Computed values

Q: What does r2SCAN meta-GGA give for Zr2B (space group Cmcm)?
A: The volume is 16.9 Å³ per atom.